Simulation summary

crystal	symmetry	system	functional	remark	result
3C-SiC	F-43m	interstitial H, 3C polytype, charge 0, spin 1/2, about Cs symmetry, nucleus: Si with 4 C at 1.87 to 1.90 Å, 2.71 Å from the atom with the most spin, mean of 3 alike	HSE06 hybrid DFT	this charge is never the stable one; the cell is far too small for this state	atomic spin population (Voronoi partitioning) 0.024 electrons; s-orbital spin population in the atom's PAW sphere 0.001 electrons; local p-channel spin population (PAW-sphere projection) 0.001 electrons; integrated d spin density inside the atomic PAW sphere 0.006 electrons
Si	-	vacancy–Sb defect pair (VSi–SbSi), charge 0, spin 1/2, about Cs symmetry, nucleus: Si with 3 Si at 2.36 to 2.50 Å, 3.67 Å from the atom with the most spin, mean of 2 alike	PBEsol on HSE06 geometries	the ground state is unsure	atomic spin population (Voronoi partitioning) 0.022 electrons
beta-Si₃N₄	-	substitutional Y impurity at the Si site (YSi), charge 0, spin 1/2, about Cs symmetry, nucleus: Y with 5 N at 2.08 to 2.84 Å, part of the defect, 2.17 Å from the atom with the most spin	r2SCAN on HSE06 geometries	-	atomic spin population (Voronoi partitioning) -0.006 electrons
monoclinic HfO₂	P2₁/c, monoclinic	substitutional Cu impurity at the Hf site (CuHf), charge -2, spin 1/2, about C1 symmetry, nucleus: Hf with 7 O at 2.01 to 2.27 Å, 3.6 Å from the atom with the most spin	DD-PBE0 on HSE06 geometries	-	atomic spin population (Voronoi partitioning) 0.003 electrons
α-quartz SiO₂	-	Cu–C defect pair (Cuᵢ–C_O), charge +1, spin 1, about C1 symmetry, nucleus: O with 2 Si at 1.65 to 1.66 Å and 1 Cu at 2.11 Å, 3.56 Å from the atom with the most spin	r2SCAN on HSE06 geometries	the ground state is unsure	atomic spin population (Voronoi partitioning) 0.019 electrons
C	Fd3̄m, cubic	N at an interstitial site (Nᵢ), charge 0, spin 1/2, about C2v symmetry, nucleus: C with 4 C at 1.50 to 1.55 Å, 3.54 Å from the atom with the most spin, mean of 4 alike	r2SCAN on HSE06 geometries	-	atomic spin population (Voronoi partitioning) 0.009 electrons
Si2N2O	Cmc21	O on N's site, charge -2, spin 1/2, about C1 symmetry, nucleus: Si with 1 O at 1.64 Å and 3 N at 1.71 to 1.73 Å, 3.17 Å from the atom with the most spin	PBEsol on HSE06 geometries	this charge is never the stable one	atomic spin population (Voronoi partitioning) 0.015 electrons